First-principles data

Formula & Space group & Case & Method & Energy of formation [eV per atom] & experimental value \\
\hline
α-nickel molybdate & - & - & r2SCAN+U & -1.7 & formation enthalpy = -251.3 kcal/mol (298 K) \\
NaCl-type scandium arsenide & - & - & r2SCAN+rVV10 & -1.6 & formation enthalpy = -65.2 kcal/mol (NaCl structure) \\
Y2Pt3Si & Cm & - & r2SCAN & -1.3 & - \\
LaTiSbS$_{6}$ & No. 26 & - & r2SCAN+rVV10 & -1.2 & - \\
CdZr$_{2}$O$_{2}$ & No. 139 & - & r2SCAN & -2.2 & - \\
MgRu$_{2}$O$_{8}$ & No. 1 & - & r2SCAN+rVV10 & -1.1 & - \\
MgZnBeS3 & P21 & - & r2SCAN+rVV10 & -1.3 & - \\
Laves phase Mg$_{2}$Cu$_{3}$Si & - & - & r2SCAN & -0.2 & - \\
TiSi$_{3}$ & No. 63 & - & r2SCAN & -0.1 & - \\
La2Co2S5 & P21/c & - & r2SCAN+rVV10 & -1.6 & - \\
Li$_{2}$Mn(CO$_{3}$)$_{2}$(O$_{2}$) & No. 2 & - & r2SCANh & -1.6 & - \\
AgNbSiS$_{4}$ & No. 10 & - & r2SCAN+rVV10 & -0.8 & - \\
Sn(OH)Br & No. 114 & spin polarization neglected & r2SCAN+rVV10 & -1.1 & - \\
TaNb$_{4}$Fe$_{4}$Si$_{4}$ & No. 87 & - & r2SCAN & -0.5 & - \\
InGaO2 & Amm2 & - & r2SCAN & -1.6 & - \\
Ag$_{3}$AlP$_{2}$ & No. 64 & - & r2SCAN+rVV10 & -0.1 & - \\
LaPtNbO$_{6}$ & No. 2 & - & r2SCAN & -2.4 & - \\
Ti$_{2}$WO$_{6}$ & No. 10 & - & r2SCAN+U & -2.8 & - \\
Zr$_{2}$GeO$_{6}$ & No. 60 & - & r2SCAN & -3.1 & - \\
HgNiSe$_{2}$ & No. 12 & - & r2SCAN+rVV10 & -0.3 & - \\
Au4S & Pm & no spin & r2SCAN+rVV10 & 0.1 & - \\
TiWO$_{5}$ & No. 87 & - & r2SCAN+rVV10 & -2.7 & - \\
MoSeF$_{7}$ & No. 14 & - & r2SCAN+U+rVV10 & -2.2 & - \\
Sr$_{3}$As$_{4}$O$_{12}$I$_{2}$ & No. 147 & - & r2SCAN+rVV10 & -2.0 & - \\
Li$_{8}$PtS$_{6}$ & No. 148 & - & r2SCAN & -1.2 & - \\
K3TiMn2As3S & Cm & - & r2SCAN+rVV10 & -0.8 & - \\
Ni$_{2}$IrO$_{5}$ & No. 2 & - & HSE06 & -1.0 & - \\
CaAg$_{2}$VO$_{4}$ & No. 2 & - & r2SCAN+U & -2.0 & - \\
CoGeMoSe$_{6}$ & No. 1 & - & r2SCAN+rVV10 & -0.4 & - \\
Ti9N & P-3m1 & - & r2SCAN & -0.4 & - \\
HfGe$_{3}$ & No. 139 & - & r2SCAN & -0.1 & - \\
ZrTi$_{3}$C$_{2}$ & No. 164 & - & r2SCAN & -0.7 & - \\